Task: estimate the r2SCAN+rVV10 result for a surface Hf atom (bonded to 5 O and F, and to F of the adsorbate; 3.2 Å below the adsorbate-free surface's top heavy atom) beside reacted F2 (split into 2 × F (on Hf)) on a-HfO2 (6.7 F/nm²) (adsorbed at a surface density of 0.84 × 10¹⁴ per cm²) (remark: one small patch, and a learned potential made the glass; the surface is metastable, as it has a lower form; other products may be lower).
Answer: shortest bond length Hf-O 2.09 Å, longest bond length Hf-O 2.46 Å, bond length Hf-F 2.14 Å and bond length Hf-F (to the adsorbate) 1.92 Å